{"compound": "model ruthenium native oxide, disordered RuO2 on Ru(0001), OH density 3.8 per nm²", "system": "reaction O-H* + Ru(acac)3 → O-Ru(acac)2* + Hacac (Ru(acac)3 = tris(acetylacetonato)ruthenium), 1.57 nm² surface unit cell, gas-phase pressure of 10 Pa", "method": "transition-state theory on rev-vdW-DF2//r²SCAN+rVV10", "remark": "this method missed its lab check on sticking probabilities; its electronic state is in doubt; one patch of a glass that a learned potential made", "Arrhenius activation energy of the reaction from the adsorbed state (250 °C) [eV]": 1.19, "log10 of the rate constant of the reaction from the adsorbed state in s⁻¹ (250 °C)": 1.6, "log10 of the reverse rate constant in s⁻¹ (250 °C)": 3.5, "log10 of the reaction probability per collision (250 °C)": -7.2}
{"compound": "amorphous SiO2 surface bearing 4.1 OH groups per nm²", "system": "reaction O-H* + MoO2Cl2 → O-MoO2Cl* + HCl at a full inhibitor layer of (dimethylamino)dimethyl(3,3,3-trifluoropropyl)silane (bound by SiMe2(C2H4CF3)(NMe2) + H* → SiC5H10F3* + C2H7N; 2.1 per nm²), less one molecule per cell,, 1.45 nm² surface unit cell, gas-phase pressure of 10 Pa", "method": "transition-state theory on r²SCAN+rVV10", "remark": "not checked against measurements; one patch of a glass that a learned potential made; the slab has a lower form; with estimated vibrations", "Arrhenius activation energy of the reaction from the adsorbed state (400 °C) [eV]": 0.81, "log10 of the prefactor of the reaction from the adsorbed state in s⁻¹ (400 °C)": 13.2, "log10 of the rate constant of the reaction from the adsorbed state in s⁻¹ (400 °C)": 7.1, "log10 of the reverse rate constant in s⁻¹ (400 °C)": 11.4, "log10 of the reaction probability per collision (400 °C)": -5.9}
{"compound": "hydroxylated ZrO2(-111) in the monoclinic phase, with 4.5 bridging OH/nm²", "system": "reaction Ru(cymene)(chd) → Ru(cymene)* + chd (Ru(cymene)(chd) = (1,3-cyclohexadiene)(p-cymene)ruthenium), 1.33 nm² surface unit cell, gas-phase pressure of 10 Pa", "method": "transition-state theory on r²SCAN+rVV10", "remark": "this method missed its lab check on sticking probabilities; a higher saddle may lie on the way; a lower path may exist; an approximate top, which may be no true saddle; crowded by its periodic images; other bonds change too", "Arrhenius activation energy of the reaction from the adsorbed state (250 °C) [eV]": 2.48, "log10 of the prefactor of the reaction from the adsorbed state in s⁻¹ (250 °C)": 14.3, "log10 of the rate constant of the reaction from the adsorbed state in s⁻¹ (250 °C)": -9.6, "log10 of the reverse rate constant in s⁻¹ (250 °C)": 2.8, "log10 of the reaction probability per collision (250 °C)": -17.9}
{"compound": "bare Ru(0001)", "system": "reaction Hf(NMe2)4 → C8H23HfN4* + H* (by C-H scission; Hf(NMe2)4 = tetrakis(dimethylamido)hafnium) at a full inhibitor layer of diethyl disulfide (bound by Et2S2 → 2 C2H5S*; 2.5 per nm²), 1.57 nm² cell, gas at 10 Pa", "method": "transition-state theory on optB88-vdW//r²SCAN+rVV10", "remark": "not checked against measurements; the inhibitors move aside, over an unknown barrier; with estimated vibrations", "Arrhenius activation energy of the reaction from the adsorbed state (250 °C) [eV]": 1.03, "log10 of the rate constant of the reaction from the adsorbed state in s⁻¹ (250 °C)": -1.3, "log10 of the reverse rate constant in s⁻¹ (250 °C)": 11.0, "log10 of the reaction probability per collision (250 °C)": -13.0}
{"compound": "bare Cu(111)", "system": "reaction Ru(tmm)(CO)3 → Ru(tmm)(CO)2* + CO* (Ru(tmm)(CO)3 = tricarbonyl(trimethylenemethane)ruthenium) at a full inhibitor layer of (dimethylamino)dimethyl(octyl)silane (bound by SiMe2(nOct)(NMe2) → SiC12H28N* + ½ H2; 1.3 per nm²), 1.48 nm² cell, gas at 10 Pa", "method": "transition-state theory on r²SCAN+rVV10", "remark": "not checked against measurements; from a constrained structure, not a true saddle; the inhibitors move aside, over an unknown barrier; the top may be a constrained point on the way into the layer; with estimated vibrations", "Arrhenius activation energy of the reaction from the adsorbed state (250 °C) [eV]": 0.96, "log10 of the prefactor of the reaction from the adsorbed state in s⁻¹ (250 °C)": 12.1, "log10 of the rate constant of the reaction from the adsorbed state in s⁻¹ (250 °C)": 2.8, "log10 of the reverse rate constant in s⁻¹ (250 °C)": -0.5, "log10 of the forward rate per site in s⁻¹, ignoring the reverse reaction (250 °C)": -6.0}
{"compound": "amorphous HfO2 with 6.7 OH per nm²", "system": "reaction O-H* + Hf(NMe2)4 → O-Hf(NMe2)3* + HNMe2 (Hf(NMe2)4 = tetrakis(dimethylamido)hafnium) at a full inhibitor layer of dichlorodimethylsilane (bound by SiMe2Cl2 + H* → SiC2H6Cl* + HCl; 3.3 per nm²), less one molecule per cell,, 1.19 nm² cell, gas at 10 Pa", "method": "transition-state theory on HSE06-D3(BJ)//r²SCAN+rVV10", "remark": "not checked against measurements; one patch of a glass that a learned potential made; the top may be a constrained point on the way into the layer; with estimated vibrations", "Arrhenius activation energy of the reaction from the adsorbed state (250 °C) [eV]": 0.49, "log10 of the rate constant of the reaction from the adsorbed state in s⁻¹ (250 °C)": 4.0, "log10 of the reverse rate constant in s⁻¹ (250 °C)": 7.2, "log10 of the reaction probability per collision (250 °C)": -7.8}
{"compound": "amorphous Si3N4 film surface with NH2 and NH site densities of 4.3 and 4.3 nm⁻², respectively", "system": "reaction N-H* + MoCl5 → N-MoCl4* + HCl at a full inhibitor layer of phenol (bound by phenol → C6H5O* + H*; 1.7 per nm²), 1.16 nm² surface unit cell, gas-phase pressure of 10 Pa", "method": "transition-state theory on r²SCAN+rVV10", "remark": "not checked against measurements; its edge-sharing tetrahedra may be unusually reactive; one patch of a glass that a learned potential made; the slab has a lower form; with estimated vibrations", "Arrhenius activation energy of the reaction from the adsorbed state (400 °C) [eV]": 1.03, "log10 of the prefactor of the reaction from the adsorbed state in s⁻¹ (400 °C)": 13.2, "log10 of the rate constant of the reaction from the adsorbed state in s⁻¹ (400 °C)": 5.5, "log10 of the reverse rate constant in s⁻¹ (400 °C)": 9.1, "log10 of the reaction probability per collision (400 °C)": -2.0}
{"compound": "clean (100) surface of TiN", "system": "reaction Mo(cht)(CO)3 → Mo(cht)(CO)2* + CO* (and then CO leaves to the gas; Mo(cht)(CO)3 = tricarbonyl(cycloheptatriene)molybdenum) at a full inhibitor layer of pyridine (bound by pyridine → C5H4N* + ½ H2; 4.5 per nm²), less one molecule per cell,, 1.78 nm² surface unit cell, gas-phase pressure of 10 Pa", "method": "transition-state theory on optB88-vdW//r²SCAN+rVV10", "remark": "not checked against measurements; a spectator ligand has slipped on or left its metal; an unconfirmed saddle; its electronic state is in doubt; with estimated vibrations", "Arrhenius activation energy of the reaction from the adsorbed state (250 °C) [eV]": 1.75, "log10 of the rate constant of the reaction from the adsorbed state in s⁻¹ (250 °C)": -6.0}
{"compound": "amorphous Al2O3 with 7.2 OH per nm²", "system": "reaction O-H* + ZnEt2 → O-ZnEt* + C2H6 (ZnEt2 = diethylzinc) at a full inhibitor layer of (dimethylamino)trimethylsilane (bound by SiMe3(NMe2) + H* → SiC3H9* + C2H7N; 2.7 per nm²), less one molecule per cell,, 1.11 nm² cell, gas at 10 Pa", "method": "transition-state theory on rev-vdW-DF2//r²SCAN+rVV10", "remark": "not checked against measurements; one patch of a glass that a learned potential made; the slab has a lower form; with estimated vibrations", "Arrhenius activation energy of the reaction from the adsorbed state (250 °C) [eV]": 0.41, "log10 of the rate constant of the reaction from the adsorbed state in s⁻¹ (250 °C)": 9.2, "log10 of the reverse rate constant in s⁻¹ (250 °C)": -4.7, "Arrhenius activation energy of desorption of the gaseous product (250 °C) [eV]": 0.28, "log10 of the rate constant of desorption of the gaseous product in s⁻¹ (250 °C)": 12.3, "log10 of the reaction probability per collision (250 °C)": -0.4}
{"compound": "bare (0001) face of cobalt", "system": "reaction HfCp2Me2 → C12H15Hf* + H* (by C-H scission; HfCp2Me2 = bis(cyclopentadienyl)dimethylhafnium), 0.84 nm² surface unit cell, gas-phase pressure of 10 Pa", "method": "transition-state theory on optB88-vdW//r²SCAN+rVV10", "remark": "r2SCAN+rVV10 missed its lab check on sticking probabilities; crowded by its periodic images", "Arrhenius activation energy of the reaction from the adsorbed state (250 °C) [eV]": 0.21, "log10 of the rate constant of the reaction from the adsorbed state in s⁻¹ (250 °C)": 10.3, "log10 of the reaction probability per collision (250 °C)": 0.0}
{"compound": "bare C54-phase TiSi2(001)", "system": "reaction Hf(NMe2)4 → C8H23HfN4* + H* (by C-H scission; Hf(NMe2)4 = tetrakis(dimethylamido)hafnium) at a full inhibitor layer of acetic acid (bound by AcOH → C2H3O2* + H*; 3.2 per nm²), less one molecule per cell,, 1.57 nm² surface unit cell, gas-phase pressure of 10 Pa", "method": "transition-state theory on optB88-vdW//r²SCAN+rVV10", "remark": "not checked against measurements; the slab has a lower form; with estimated vibrations", "Arrhenius activation energy of the reaction from the adsorbed state (250 °C) [eV]": 1.55, "log10 of the rate constant of the reaction from the adsorbed state in s⁻¹ (250 °C)": -1.8, "log10 of the reverse rate constant in s⁻¹ (250 °C)": 11.8, "log10 of the reaction probability per collision (250 °C)": -4.7}
{"compound": "H-covered Si0.5Ge0.5(100)-(2×1) in which both atoms of every dimer carry one H each", "system": "reaction Ge-H* + SiCl4 → Ge-Cl* + SiHCl3, 1.22 nm² surface unit cell, gas-phase pressure of 10 Pa", "method": "transition-state theory on rev-vdW-DF2//r²SCAN+rVV10", "remark": "this method missed its lab check on sticking probabilities; one random arrangement of the alloy", "Arrhenius activation energy of the reaction from the adsorbed state (250 °C) [eV]": 1.36, "log10 of the rate constant of the reaction from the adsorbed state in s⁻¹ (250 °C)": -1.0, "log10 of the reverse rate constant in s⁻¹ (250 °C)": -1.3, "log10 of the reaction probability per collision (250 °C)": -14.8}
{"compound": "bare (111) face of rhodium", "system": "reaction RuO4 → RuO3* + O*, 0.99 nm² surface unit cell, gas-phase pressure of 10 Pa", "method": "transition-state theory on optB88-vdW//r²SCAN+rVV10", "remark": "r2SCAN+rVV10 missed its lab check on sticking probabilities; a bond of the adsorbed molecule is much longer than in the gas; a higher saddle may lie on the way; a lower path may exist; its electronic state is in doubt; r2SCAN+rVV10's magnetism here may be an artefact", "Arrhenius activation energy of the reaction from the adsorbed state (250 °C) [eV]": 0.02, "log10 of the rate constant of the reaction from the adsorbed state in s⁻¹ (250 °C)": 12.5}
{"compound": "native cobalt oxide, modelled as wurtzite CoO(0001) with 5.7 bridging OH/nm²", "system": "reaction [C4H9O3P]H* + HfCl4 → [C4H9O3P]HfCl3* + HCl at a full inhibitor layer of butylphosphonic acid (bound by BuPO3H2 → PC4H10O3* + H*; 2.8 per nm²), 1.40 nm² surface unit cell, gas-phase pressure of 10 Pa", "method": "transition-state theory on r²SCAN+rVV10", "remark": "not checked against measurements; from a constrained structure, not a true saddle; the rate leaves out the wait in a deeper state, so may be far too fast; the top is only an upper limit; the top may be a constrained point on the way into the layer; with estimated vibrations", "Arrhenius activation energy of the reaction from the adsorbed state (250 °C) [eV]": 0.62, "log10 of the prefactor of the reaction from the adsorbed state in s⁻¹ (250 °C)": 13.1, "log10 of the reaction probability per collision (250 °C)": 0.0}
{"compound": "a-Ta2O5/O-MoH(C5H5)2* with 4.7 OH nm⁻², formed via O-H* + MoCp2H2 → O-MoH(C5H5)2* + H2", "system": "reaction MoH(C5H5)2* + H2 → MoH2(C5H5)2* + H* (with that H on an atom that held the fragment, and then MoC10H12 leaves to the gas), 1.27 nm² surface unit cell, gas-phase pressure of 10 Pa", "method": "transition-state theory on optB88-vdW//r²SCAN+rVV10", "remark": "not checked against measurements; a lower path may exist; one patch of a glass that a learned potential made; the precursor's own reaction is doubtful; the slab has a lower form", "Arrhenius activation energy of the reaction from the adsorbed state (250 °C) [eV]": 1.12, "log10 of the rate constant of the reaction from the adsorbed state in s⁻¹ (250 °C)": 0.8, "log10 of the reverse rate constant in s⁻¹ (250 °C)": 2.9, "log10 of the reaction probability per collision (250 °C)": -12.1}
{"compound": "bare (110) face of tungsten", "system": "reaction Y(MeCp)3 → C18H20Y* + H* (by C-H scission; Y(MeCp)3 = tris(methylcyclopentadienyl)yttrium) at a full inhibitor layer of (dimethylamino)trimethylsilane (bound by SiMe3(NMe2) → SiC5H14N* + ½ H2; 2.0 per nm²), 1.48 nm² surface unit cell, gas-phase pressure of 10 Pa", "method": "transition-state theory on optB88-vdW//r²SCAN+rVV10", "remark": "not checked against measurements; the inhibitors move aside, over an unknown barrier; with estimated vibrations", "Arrhenius activation energy of the reaction from the adsorbed state (250 °C) [eV]": 1.39, "log10 of the rate constant of the reaction from the adsorbed state in s⁻¹ (250 °C)": -0.3, "log10 of the reverse rate constant in s⁻¹ (250 °C)": 6.3, "log10 of the reaction probability per collision (250 °C)": -8.9}
{"compound": "bare NiAl(110)", "system": "reaction Hf(OtBu)4 → C16H35HfO4* + H* (by C-H scission; Hf(OtBu)4 = tetrakis(tert-butoxo)hafnium), 0.92 nm² cell, gas at 10 Pa", "method": "transition-state theory on optB88-vdW//r²SCAN+rVV10", "remark": "r2SCAN+rVV10 missed its lab check on sticking probabilities; crowded by its periodic images", "Arrhenius activation energy of the reaction from the adsorbed state (250 °C) [eV]": 0.96, "log10 of the rate constant of the reaction from the adsorbed state in s⁻¹ (250 °C)": 3.5, "log10 of the reverse rate constant in s⁻¹ (250 °C)": 10.6, "log10 of the reaction probability per collision (250 °C)": -1.6}
{"compound": "bare W-terminated (0001) WC", "system": "reaction Hf(NMe2)4 → C8H23HfN4* + H* (by C-H scission; Hf(NMe2)4 = tetrakis(dimethylamido)hafnium) at a full inhibitor layer of (dimethylamino)trimethylsilane (bound by SiMe3(NMe2) → SiC4H12N* + CH3*; 1.1 per nm²), 0.88 nm² surface unit cell, gas-phase pressure of 10 Pa", "method": "transition-state theory on optB88-vdW//r²SCAN+rVV10", "remark": "not checked against measurements; from a constrained structure, not a true saddle; with estimated vibrations", "Arrhenius activation energy of the reaction from the adsorbed state (250 °C) [eV]": 0.55, "log10 of the rate constant of the reaction from the adsorbed state in s⁻¹ (250 °C)": 3.0, "log10 of the reaction probability per collision (250 °C)": -5.5}
{"compound": "O-precovered Mo(110) (θ = 0.5 ML, threefold hollows, 2×1 structure)", "system": "reaction MoO2Cl2 → MoOCl2* + O* at a full inhibitor layer of aniline (bound by aniline → C6H6N* + ½ H2; 3.9 per nm²), 1.82 nm² surface unit cell, gas-phase pressure of 10 Pa", "method": "transition-state theory on rev-vdW-DF2//r²SCAN+rVV10", "remark": "not checked against measurements; from a constrained structure, not a true saddle; the top may be a constrained point on the way into the layer; with estimated vibrations", "Arrhenius activation energy of the reaction from the adsorbed state (400 °C) [eV]": 1.16, "log10 of the rate constant of the reaction from the adsorbed state in s⁻¹ (400 °C)": 2.3, "log10 of the reverse rate constant in s⁻¹ (400 °C)": 7.2, "log10 of the forward rate per site in s⁻¹, ignoring the reverse reaction (400 °C)": -7.7}
{"compound": "amorphous MoO3 with 4.1 OH per nm² (a model of molybdenum's native oxide)", "system": "reaction O-H* + Ru(EtCp)(dmpd) → O-Ru(EtCp)* + Hdmpd (Ru(EtCp)(dmpd) = (2,4-dimethylpentadienyl)(ethylcyclopentadienyl)ruthenium), 1.46 nm² cell, gas at 10 Pa", "method": "transition-state theory on r²SCAN+rVV10", "remark": "this method missed its lab check on sticking probabilities; an electron probably moves on adsorption; an upper limit; from a constrained structure, not a true saddle; its electronic state is in doubt; one patch of a glass that a learned potential made; the adsorbed molecule is an ion; with estimated vibrations", "Arrhenius activation energy of the reaction from the adsorbed state (250 °C) [eV]": 1.16, "log10 of the prefactor of the reaction from the adsorbed state in s⁻¹ (250 °C)": 11.8, "log10 of the rate constant of the reaction from the adsorbed state in s⁻¹ (250 °C)": 0.7}
{"compound": "clean (100) surface of TiC", "system": "reaction Ru(EtCp)2 → C14H17Ru* + H* (by C-H scission; Ru(EtCp)2 = bis(ethylcyclopentadienyl)ruthenium) at a full inhibitor layer of butanethiol (bound by BuSH → C4H9S* + H*; 2.5 per nm²), 1.21 nm² surface unit cell, gas-phase pressure of 10 Pa", "method": "transition-state theory on r²SCAN+rVV10", "remark": "not checked against measurements; an unconfirmed saddle; with estimated vibrations", "Arrhenius activation energy of the reaction from the adsorbed state (250 °C) [eV]": 2.47, "log10 of the prefactor of the reaction from the adsorbed state in s⁻¹ (250 °C)": 13.1, "log10 of the rate constant of the reaction from the adsorbed state in s⁻¹ (250 °C)": -10.7, "log10 of the reverse rate constant in s⁻¹ (250 °C)": 6.3, "log10 of the forward rate per site in s⁻¹, ignoring the reverse reaction (250 °C)": -15.9}
{"compound": "bare tetragonal W2N(001), of the β-Mo2N type", "system": "reaction MoCl5 → MoCl3* + Cl* + Cl* (in which further bonds part too), 1.46 nm² cell, gas at 10 Pa", "method": "transition-state theory on rev-vdW-DF2//r²SCAN+rVV10", "remark": "this method missed its lab check on sticking probabilities; its electronic state is in doubt; the slab has a lower form", "Arrhenius activation energy of the reaction from the adsorbed state (250 °C) [eV]": 0.38, "log10 of the rate constant of the reaction from the adsorbed state in s⁻¹ (250 °C)": 9.3, "log10 of the forward rate per site in s⁻¹, ignoring the reverse reaction (250 °C)": 4.1}